DFT results

According to r2SCAN with spin–orbit coupling, In₅Cl₉ (R3̄c, rhombohedral) has a spin-orbit-induced spin splitting in the valence band of 0.00 meV, a linear spin-splitting coefficient for holes of 0.00 eV Å, a SOC-induced conduction-band spin splitting of 0.00 meV and a coefficient α of the linear-in-k spin splitting in the conduction band of 0.00 eV Å.
According to r2SCAN with spin–orbit coupling, CsHgCl3 (P32) has a spin-orbit-induced spin splitting in the valence band of 1 meV and a SOC-induced conduction-band spin splitting of 0.00 meV.
At the r2SCAN with spin–orbit coupling level, Cs₃Tl₃GeBr₈ (R3̄m, rhombohedral) shows a spin-orbit-induced spin splitting in the valence band of 0.00 meV, a linear spin-splitting coefficient for holes of 0.00 eV Å, a SOC-induced conduction-band spin splitting of 0.00 meV and a coefficient α of the linear-in-k spin splitting in the conduction band of 0.00 eV Å.
According to r2SCAN with spin–orbit coupling, Cs4Ag2AsP (Amm2) has a spin-orbit-induced spin splitting in the valence band of 0.00 meV and a SOC-induced conduction-band spin splitting of 0.00 meV.
According to r2SCAN with spin–orbit coupling, RbPCl₄ (C2/m, monoclinic) has a spin-orbit-induced spin splitting in the valence band of 0.00 meV, a linear spin-splitting coefficient for holes of 0.00 eV Å, a SOC-induced conduction-band spin splitting of 0.00 meV and a coefficient α of the linear-in-k spin splitting in the conduction band of 0.00 eV Å.
According to r2SCAN with spin–orbit coupling, K₈Sb₂Se (Immm, orthorhombic) has a spin-orbit-induced spin splitting in the valence band of 0.00 meV, a linear spin-splitting coefficient for holes of 0.00 eV Å, a SOC-induced conduction-band spin splitting of 0.00 meV and a coefficient α of the linear-in-k spin splitting in the conduction band of 0.00 eV Å.
According to r2SCAN with spin–orbit coupling, TlPb₂YCl₈ (P2/m, monoclinic) has a spin-orbit-induced spin splitting in the valence band of 0.00 meV, a linear spin-splitting coefficient for holes of 0.00 eV Å, a SOC-induced conduction-band spin splitting of 0.00 meV and a coefficient α of the linear-in-k spin splitting in the conduction band of 0.00 eV Å.
According to r2SCAN with spin–orbit coupling, TeO₂ (tellurium dioxide) (Ima2, orthorhombic) has a spin-orbit-induced spin splitting in the valence band of 55 meV and a SOC-induced conduction-band spin splitting of 35 meV.
According to r2SCAN with spin–orbit coupling, ScInO₃ (Pnma, orthorhombic) has a spin-orbit-induced spin splitting in the valence band of 0.00 meV, a linear spin-splitting coefficient for holes of 0.00 eV Å, a SOC-induced conduction-band spin splitting of 0.00 meV and a coefficient α of the linear-in-k spin splitting in the conduction band of 0.00 eV Å.
At the r2SCAN with spin–orbit coupling level, Rb₂ZnCl₄ (rubidium tetrachlorozincate) (Pnma, orthorhombic) shows a spin-orbit-induced spin splitting in the valence band of 0.00 meV, a linear spin-splitting coefficient for holes of 0.00 eV Å, a SOC-induced conduction-band spin splitting of 0.00 meV and a coefficient α of the linear-in-k spin splitting in the conduction band of 0.00 eV Å.
At the r2SCAN with spin–orbit coupling level, CaBiS2Cl (C2/m) shows a spin-orbit-induced spin splitting in the valence band of 0.00 meV, a linear spin-splitting coefficient for holes of 0.00 eV Å, a SOC-induced conduction-band spin splitting of 0.00 meV and a coefficient α of the linear-in-k spin splitting in the conduction band of 0.00 eV Å.
According to r2SCAN with spin–orbit coupling, C₁₁H₁₃NO (P2₁, monoclinic) has a spin-orbit-induced spin splitting in the valence band of 0.00 meV and a SOC-induced conduction-band spin splitting of 0.00 meV.
According to r2SCAN with spin–orbit coupling, HfHSeI (R3m, rhombohedral) has a spin-orbit-induced spin splitting in the valence band of 130 meV and a SOC-induced conduction-band spin splitting of 130 meV.
According to r2SCAN with spin–orbit coupling, Tl₂MgCl₃F (Immm, orthorhombic) has a spin-orbit-induced spin splitting in the valence band of 0.00 meV, a linear spin-splitting coefficient for holes of 0.00 eV Å, a SOC-induced conduction-band spin splitting of 0.00 meV and a coefficient α of the linear-in-k spin splitting in the conduction band of 0.00 eV Å.
At the r2SCAN with spin–orbit coupling level, ZnSnSi4O10 (P4/ncc) shows a spin-orbit-induced spin splitting in the valence band of 0.00 meV, a linear spin-splitting coefficient for holes of 0.00 eV Å, a SOC-induced conduction-band spin splitting of 0.00 meV and a coefficient α of the linear-in-k spin splitting in the conduction band of 0.00 eV Å.
According to r2SCAN with spin–orbit coupling, Ba2Ge (Pnma) has a spin-orbit-induced spin splitting in the valence band of 0.00 meV, a linear spin-splitting coefficient for holes of 0.00 eV Å, a SOC-induced conduction-band spin splitting of 0.00 meV and a coefficient α of the linear-in-k spin splitting in the conduction band of 0.00 eV Å.
According to r2SCAN with spin–orbit coupling, SrAu₂(SO₄)₄ (C2/m, monoclinic) has a spin-orbit-induced spin splitting in the valence band of 0.00 meV, a linear spin-splitting coefficient for holes of 0.00 eV Å, a SOC-induced conduction-band spin splitting of 0.00 meV and a coefficient α of the linear-in-k spin splitting in the conduction band of 0.00 eV Å.
According to r2SCAN with spin–orbit coupling, In2SnBr2Cl2 (C2/m) has a spin-orbit-induced spin splitting in the valence band of 0.00 meV, a linear spin-splitting coefficient for holes of 0.00 eV Å, a SOC-induced conduction-band spin splitting of 0.00 meV and a coefficient α of the linear-in-k spin splitting in the conduction band of 0.00 eV Å.
According to r2SCAN with spin–orbit coupling, RbTlCl₂ (P4/mmm, tetragonal) has a spin-orbit-induced spin splitting in the valence band of 0.00 meV, a linear spin-splitting coefficient for holes of 0.00 eV Å, a SOC-induced conduction-band spin splitting of 0.00 meV and a coefficient α of the linear-in-k spin splitting in the conduction band of 0.00 eV Å.
At the r2SCAN with spin–orbit coupling level, Ag₂AuSbS₄ (Pmn2₁, orthorhombic) shows a spin-orbit-induced spin splitting in the valence band of 4 meV, a SOC-induced conduction-band spin splitting of 0.00 meV and a coefficient α of the linear-in-k spin splitting in the conduction band of 0.28 eV Å.
At the r2SCAN with spin–orbit coupling level, Fr₂SCl₆ (Fm3̄m, cubic) shows a spin-orbit-induced spin splitting in the valence band of 0.00 meV, a linear spin-splitting coefficient for holes of 0.00 eV Å, a SOC-induced conduction-band spin splitting of 0.00 meV and a coefficient α of the linear-in-k spin splitting in the conduction band of 0.00 eV Å.
At the r2SCAN with spin–orbit coupling level, Cs₂Te₂O₅ (Pbca, orthorhombic) shows a spin-orbit-induced spin splitting in the valence band of 0.00 meV, a linear spin-splitting coefficient for holes of 0.00 eV Å, a SOC-induced conduction-band spin splitting of 0.00 meV and a coefficient α of the linear-in-k spin splitting in the conduction band of 0.00 eV Å.
According to r2SCAN with spin–orbit coupling, tetragonal barium acetylide (I4/mmm, tetragonal) has a spin-orbit-induced spin splitting in the valence band of 0.00 meV, a linear spin-splitting coefficient for holes of 0.00 eV Å, a SOC-induced conduction-band spin splitting of 0.00 meV and a coefficient α of the linear-in-k spin splitting in the conduction band of 0.00 eV Å.
At the r2SCAN with spin–orbit coupling level, La₃PtGa₅O₁₄ (P321, trigonal) shows a spin-orbit-induced spin splitting in the valence band of 19 meV, a linear spin-splitting coefficient for holes of 0.15 eV Å and a SOC-induced conduction-band spin splitting of 73 meV.